Computed values

When SrPt2GaGe (space group P4/nmm) is calculated with DFT-PBEsol, the ΔE_f is -0.84 eV per atom.

We ran DFT-HSE06 on a neutral P-site vacancy in filled skutterudite ThRu4P12 (calculated in a cell of 34 atoms) and found that its computed energy gap between occupied and unoccupied states is 0.000 eV.

When a neutral Sc-site vacancy (14-fold site) in YSc4Ir5 (space group P4/mmm) (calculated in a cell of 40 atoms) is calculated with DFT-HSE06, the computed energy gap between occupied and unoccupied states is 0.000 eV.

We ran DFT-r2SCAN on a (10-10) slab of ZrRh3Ge2 (space group P63/mmc) (3.7 Å thick film) and found that its surface energy per unit area is 1.87 J/m².

When ordered MoCoGe0.25Si0.75 (space group C2) is calculated with DFT-PBEsol, the electronic density of states near the Fermi level (within about 0.4 eV) is 0.709 states/eV per atom.

We ran DD-r2SCANH on lanthanum sulfofluoride (LaSF) (space group Pnma) and found that its computed maximum bandgap in the neighbourhood of the Fermi energy is 4.734 eV and its computed energy gap between occupied and unoccupied states is 4.734 eV. Experimentally, LaSF (tetragonal, PbFCl type, P4/nmm) has an optical gap of 3.0 eV (diffuse reflectance).

We ran vdW-DF-cx on titanium trisulphide (TiS3) (space group Cmcm) (remark: doubtful: it includes the strain energy of another functional's geometry) and found that its ΔE_f is -1.19 eV per atom.

When Zn substituting for P in a sheet of AgP2VS6 (substitution level 1/4) is calculated with N12-SX (remark: not the ground state; doubtful), the ionization potential (IP) is 6.33 eV.

When a (010) slab of Al2PN (space group Cm) (15.6 Å thick film) is calculated with DFT-PBEsol, the electron affinity (EA) is 3.28 eV.

We ran DFT-r2SCAN on a neutral O interstitial in Fe2Co2PtNi3 (space group Pmm2) (32-atom cell, from the pure elements) and found that its formation enthalpy is -0.33 eV.

When the (110) surface of WRu2Si (space group P4/mmm) (6.0 Å film) is calculated with MVS, the E_vac − E_F is 4.73 eV.

We ran DFT-r2SCAN on CdHg3Mg2O6 (space group P1) and found that its density ρ is 7.763 g/cm^3, its nearest-neighbor distance averaged over all atoms is 2.054 Å, its length of lattice vector a is 5.570 Å, its lattice constant b is 6.161 Å, its c lattice constant is 6.170 Å and its average bond length from Hg to its 4 closest atoms is 2.284 Å.

We ran DFT-r2SCAN on a (100) slab of YFe2Ge2 (space group I4/mmm) (5.9 Å thick film) and found that its E_vac − E_F is 4.08 eV.

We ran PET-MAD-S 1.6 (machine-learned potential) on a neutral In-site vacancy (4-fold site) in ScIn2S4 (space group Imma) (28-atom supercell, referenced to the pure elements) and found that its formation enthalpy is -0.97 eV.

We ran PET-OMat-S (machine-learned potential) on RbNaCuAs (space group Ama2) and found that its ΔE_f is -0.28 eV per atom.

When a (101) slab of Ba2LaRh (space group P4/nmm) (8.0 Å thick film) is calculated with SOGGA (remark: doubtful: it includes the strain energy of another functional's geometry), the surface energy per unit area is 0.61 J/m².

When BaMgBiH (space group P4/nmm) is calculated with MACE-MPA-0 (machine-learned potential), the bulk elastic modulus is 28 GPa.

When a (11-20) slab of SrAl2 (space group P6/mmm) (6.9 Å thick film) is calculated with DFT-PBEsol, the electronic density of states near the Fermi level (within about 0.2 eV) is 0.865 states/eV per atom.

We ran r2SCAN+D3(BJ) on a sheet of Bi2Se2Te (space group R3m) (1 layer) and found that its average electron effective mass is 0.12 m_e.

We ran DFT-r2SCAN on the (11-20) surface of HgZn3STe3 (space group P3m1) (6.4 Å film) and found that its nearest-neighbor distance averaged over all atoms is 2.505 Å, its slab thickness d between the centres of the outermost atoms is 5.128 Å and its smallest interatomic separation is 2.254 Å.

We ran DFT-HSE06 on Al substituting for In in Hf3InN2 (space group P63/mmc) (substitution level 1/6) (remark: doubtful: it includes the strain energy of another functional's geometry) and found that its energy of substitution is -0.24 eV.

We ran DFT-r2SCAN on Cd substituting for Pd in delta-Pd2Al3 (space group P-3m1) (1 in 18) and found that its electronic density of states near the Fermi level (within about 0.4 eV) is 0.215 states/eV per atom.

We ran DFT-r2SCAN on a (110) slab of half-Heusler LuPtSb (space group F-43m) (9.1 Å thick film) (remark: doubtful: it includes the strain energy of another functional's geometry) and found that its surface energy per unit area is 1.29 J/m².

We ran DFT-r2SCAN on a neutral Au interstitial in NaAuPbSe2 (space group P-1) (30-atom cell) and found that its maximum displacement of a host atom from its unrelaxed position is 0.589 Å.